First-principles data

1. Li2CdSiO4 (C2221, no. 20), [001] axis strained uniaxially by +1.5%: SCAN CBM effective mass 0.48 m0
2. ordered HfTe0.5Se0.5S, free-standing 2D crystal, biaxial in-plane strain ε = +1.5%: DFT-r2SCAN CBM effective mass 0.46 m0
3. TaVO5 (P21/m, no. 11), -1.2% equibiaxial strain in (001): DFT-PBEsol (remark: doubtful) CBM effective mass 4.49 m0
4. ordered Ga0.75Al0.25P (Amm2, no. 38), under 1.5 GPa pressure: rSCAN (remark: doubtful) CBM effective mass 0.51 m0
5. ordered W0.5Mo0.5S2 (P-6m2, no. 187), -2.4% equibiaxial strain in (0001): DFT-r2SCAN CBM effective mass 0.47 m0
6. AlSiGeTaO8 (I-4m2, no. 119), +1% equibiaxial strain in (001): DFT (LDA) CBM effective mass 0.95 m0
7. tetragonal BaTiO3 (P4mm, no. 99): GLLB-SC CBM effective mass 0.76 m0 [measured: electron mass = 6.5 m_e (n-type)]
8. Al2O3 (R-3, no. 148), [0001] axis strained uniaxially by +1%: DFT-r2SCAN CBM effective mass 0.40 m0
9. ordered MoSeTe0.25S0.75 (Cm, no. 8), [100] axis strained uniaxially by +2%: PBE+D3(BJ) (remark: doubtful) CBM effective mass 0.59 m0
10. B6N5P (R3, no. 146), -3.6% biaxial strain parallel to (0001), zero out-of-plane strain: GLLB-SC CBM effective mass 0.41 m0
11. ZnSiO3 (R32, no. 155), [0001] axis strained uniaxially by -1%: DFT-PBEsol CBM effective mass 0.32 m0
12. Lu3CuS3Te2 (P-62m, no. 189), +3% equibiaxial strain in (10-10): DFT-PBE CBM effective mass 0.55 m0
13. ordered Sn0.5Ge0.5S0.25Se0.75 (Pm, no. 6): r²SCAN+rVV10 CBM effective mass 0.38 m0
14. Cd5S4Se (Cm), +3% biaxial strain in the (010) plane: DFT-r2SCAN CBM effective mass 0.13 m0
15. zinc-blende GaN (F-43m, no. 216), +2% equibiaxial strain in (110): DFT (LDA) CBM effective mass 0.15 m0 [measured: unstrained GaN (zincblende, F-43m): electron mass = 0.15 m_e (band edge)]
16. ordered Sn0.25Ge0.75S (Pm, no. 6): LAK CBM effective mass 0.27 m0